First-principles data

Task: estimate the r²SCAN+rVV10 result for a top Pd atom (originally bonded to 4 Cl) carrying 1 CO on α-PdCl2(110) (1.55 nm² supercell).
Answer: Bader charge of the Pd atom 0.74 e, total Bader charge of the ligands 0.08 e, outward shift of the Pd atom 0.93 angstrom, d_min(Pd–surface) 2.34 angstrom and CN of Pd to the surface (remaining bonds, excluding ligands) 3

Q: What does r2SCAN give for Pd_Si in β-silicon nitride (remark: this charge state isn't settled)?
A: The palladium Bader net charge at a total defect charge of 0 is 1.04 e, the palladium Bader net charge at a total defect charge of -1 is 0.95 e and the palladium Bader net charge at a total defect charge of -2 is 0.76 e.